Calculated properties

interstitial O in amorphous In-Ga oxide (In:Ga = 1:5) (mean over sites) was studied in HISS + transition-state theory with r²SCAN prefactors (remark: a learned potential made the glass; not checked against measurements; it may sooner change its charge at most sites; a lower hop is often missed), where its log10 of the O-O bond-switching rate per second to another O pair over the lowest barrier, charge 0, T = 100 °C equals -10.3, its log10 of the O-O bond-switching rate per second to another O pair over the lowest barrier, charge 0, T = 250 °C equals -3.5 and its log10 of the O-O bond-switching rate per second to another O pair over the lowest barrier, charge 0, T = 400 °C equals 0.2.